First-principles data

When an O atom (of a hydroxyl; neighbours In at 2.22 Å (which has 5 O), In at 2.30 Å (6 O), In at 2.45 Å (6 O); H at 0.986 Å; 0.99 Å from the defect) at interstitial H (charge +1; as a hydroxyl; nearest metals In at 2.6 Å, Ga at 2.6 Å, In at 2.6 Å, Ga at 2.6 Å and In at 2.9 Å) in In-Ga-Zn oxide (amorphous, 2:1:1 metal atomic ratio) is calculated with r²SCAN (remark: not checked against measurements; a learned potential made the glass; includes a lasting rearrangement of the glass; without the cell's charged background, about 0.2 eV higher per unit of positive charge; with the core hole its sign may differ), the initial-state contribution to the O 1s binding energy shift from the average over O atoms in the defect-free film is 0.79 eV and the initial-state oxygen 1s core-electron binding energy minus that of the same atom without the defect is 0.61 eV. When an O atom (bonded to 1 In, 1 Ga and 1 Zn; 3.35 Å from the defect) at an O vacancy holding one H (charge +1; as H on metal; the missing O was bonded to 2 In, 1 Ga and 1 Zn; nearest metals Ga at 1.8 Å, In at 2.2 Å, In at 2.6 Å, Zn at 3.6 Å and Zn at 3.7 Å) in amorphous InGaZnO4 of low density (5.53 g/cm³) is calculated with r²SCAN (remark: not checked against measurements; a learned potential made the glass; includes a lasting rearrangement of the glass; without the cell's charged background, about 0.2 eV higher per unit of positive charge; with the core hole its sign may differ), the initial-state contribution to the O 1s binding energy shift from the average over O atoms in the defect-free film is -0.06 eV and the initial-state oxygen 1s core-electron binding energy minus that of the same atom without the defect is 0.19 eV. We ran r²SCAN on an O atom (bonded to 3 In and 1 Zn; 3.46 Å from the defect) at an O vacancy holding one H (charge +1; as H on metal; the missing O was bonded to 1 In, 1 Ga and 2 Zn; nearest metals Zn at 2.0 Å, Zn at 2.0 Å, In at 2.5 Å, Ga at 2.9 Å and Ga at 3.2 Å) in amorphous In-Ga-Zn oxide (In:Ga:Zn = 3:1:2) (remark: not checked against measurements; a learned potential made the glass; without the cell's charged background, about 0.2 eV higher per unit of positive charge; with the core hole its sign may differ) and found that its initial-state contribution to the O 1s binding energy shift from the average over O atoms in the defect-free film is 0.31 eV and its initial-state oxygen 1s core-electron binding energy minus that of the same atom without the defect is 0.09 eV. When an O atom (of a hydroxyl; neighbours Ga at 1.88 Å (which has 4 O), Ga at 1.99 Å (5 O); H at 0.974 Å; 0.97 Å from the defect) at an O vacancy holding two H (charge +2; as one H on metal and a hydroxyl; the missing O was bonded to 3 Ga; nearest metals Ga at 1.8 Å, Ga at 1.9 Å, Ga at 2.2 Å, Ga at 3.4 Å and Ga at 3.7 Å) in gallium zinc oxide (amorphous, 5 Ga per 1 Zn) is calculated with r²SCAN (remark: not checked against measurements; a learned potential made the glass; without the cell's charged background, about 0.2 eV higher per unit of positive charge; with the core hole its sign may differ), the initial-state contribution to the O 1s binding energy shift from the average over O atoms in the defect-free film is 1.05 eV and the initial-state oxygen 1s core-electron binding energy minus that of the same atom without the defect is 1.74 eV.